Simulation summary

compound & symmetry & functional & result \\
\hline
Y2Ru5Zn5 & Pmmm & DFT (r2SCAN) & ΔHf -0.20 eV atom⁻¹ \\
NiPdGa & P4/nmm & DFT (r2SCAN) & theoretical bandgap energy 0.00 eV \\
Y-Ni-Ga-Al compound YNiGaAl3 & Cmcm & DFT (r2SCAN) & Y 4d PDOS per atom integrated over occupied states 2.4; occupied Y 4d band center relative to the Fermi level -2.54 eV; Ni 3d PDOS per atom integrated over occupied states 8.9; occupied Ni 3d band center relative to the Fermi level -2.52 eV; Ga 4s PDOS per atom integrated over occupied states 1.1; occupied Ga 4s band center relative to the Fermi level -6.56 eV \\
Ca-Ag-In compound Ca4AgIn3 & P4/mmm & DFT (r2SCAN) & shortest Ca–Ag distance 3.23 Å; shortest Ca–In distance 3.30 Å \\
Pd-Cu-Au compound PdCu12Au3 & P4/mmm & DFT (r2SCAN) & cell volume per atom 12.8 Å³/atom \\
potassium strontium cadmium selenide (K2SrCd2Se4) & C2/m & r²SCAN+rVV10 & energy above the ground-state hull 18 meV/atom; atomisation energy per atom 3.26 eV atom⁻¹; ρ 4.38 g/cm^3 \\
Sr4NiSb3O12 & Im-3m & r²SCAN+U & ħω_p 2.43 eV; vF,rms 5.14 ×10⁵ m/s; bulk resistivity × electron mean free path 51.3 ×10⁻¹⁶ Ω m²; spin polarization of the current 14 % \\
lanthanum magnesium zinc germanide (LaMgZn2Ge2) & P-3m1 & DFT (r2SCAN) & cell volume per atom 19.9 Å³/atom \\
silver zinc scandium fluoride (Ag2ZnScF7) & Imm2 & DFT (r2SCAN) & average QTAIM atomic volume of Ag 20.1 Å^3; average QTAIM atomic volume of Zn 8.3 Å^3; average QTAIM atomic volume of Sc 8.1 Å^3; average QTAIM atomic volume of F 13.9 Å^3 \\
C4Cs4N4Re6S9 & P-1 & r²SCAN with spin–orbit coupling & SOC-corrected r2SCAN band gap 1.59 eV \\
rubidium vanadium sulfide (RbVS3) & Cmc2_1 & r²SCAN+rVV10 & average QTAIM atomic volume of Rb 26.6 Å^3; average QTAIM atomic volume of V 8.9 Å^3; average QTAIM atomic volume of S 29.6 Å^3 \\
Ca-V-Rh compound CaVRh2 & P4/mmm & DFT (r2SCAN) & mean net atomic charge of Ca from Bader analysis 1.24 e; mean net atomic charge of V from Bader analysis 1.23 e; mean net atomic charge of Rh from Bader analysis -1.24 e \\